Simulation summary

Formula	Case	Method	Remark	Result
amorphous InGaZnO4 (cooled at 270 K/ps)	In atom (bonded to 5 O; to 6 O without the defect; 2.82 Å from the defect) at an O vacancy (charge +2; the missing O was bonded to 2 In and 1 Ga; nearest metals Ga at 2.1 Å, In at 2.4 Å, In at 2.8 Å, Ga at 3.5 Å and In at 3.8 Å)	r2SCAN	such values missed their lab check, which had only other elements; a learned potential made the glass; includes a lasting rearrangement of the glass	nuclear quadrupole interaction constant C_Q(¹¹⁵In) -179 MHz; EFG tensor asymmetry 0.80
amorphous mixed oxide of indium, gallium and zinc in the atomic proportions 4:2:3	In atom (bonded to 5 O; 3.88 Å from the defect) at an O vacancy holding two H (charge +2; as one H on metal and a hydroxyl; the missing O was bonded to 3 In and 1 Zn; nearest metals In at 2.0 Å, Zn at 2.1 Å, In at 2.3 Å, In at 2.7 Å and Ga at 3.1 Å)	HSE06 on r2SCAN geometries	such values missed their lab check, which had only other elements; a learned potential made the glass	nuclear quadrupole interaction constant C_Q(¹¹⁵In) -249 MHz
amorphous In-Ga-Zn oxide (In:Ga:Zn = 2:1:1)	In atom (bonded to 5 O; 3.94 Å from the defect) at an O vacancy (charge +2; the missing O was bonded to 1 In, 1 Ga and 2 Zn; nearest metals Zn at 1.9 Å, In at 2.4 Å, Zn at 2.8 Å, Ga at 2.8 Å and Ga at 3.6 Å)	r2SCAN	such values missed their lab check, which had only other elements; a learned potential made the glass; includes a lasting rearrangement of the glass	nuclear quadrupole interaction constant C_Q(¹¹⁵In) 248 MHz; EFG tensor asymmetry 0.33